Calculated properties

With r2SCAN+rVV10, we obtain for an F atom (bonded to Ga and In of the surface) of reacted ClF3 (split into Cl (on As and In), F (on Ga), F (on In) and F (on Ga and In)) on clean In$_{0.5}$Ga$_{0.5}$As(110) (coverage 0.69 per nm²) (remark: the alloy is an ordered stand-in; other products may be lower) a bond length F-Ga (to the surface) of 1.90 Å, a bond length F-In (to the surface) of 2.27 Å and a height above the adsorbate-free surface's top heavy atom of -2.0 Å.